Computed values

Calculations on cubic SrHfO3 (space group Pm-3m) with PBEsol yield a bulk modulus B0 of 176 GPa.
Calculations on ordered Ga0.75Al0.25N (space group Pm, No. 6) with PBE yield a bulk modulus B0 of 178 GPa.
Calculations on ordered Ge0.3Si0.7 (space group Imm2, No. 44) with PBEsol yield a bulk modulus B0 of 86 GPa.
With PBE, we obtain for TaNb2Ge6 (space group C222) a bulk modulus B0 of 146 GPa.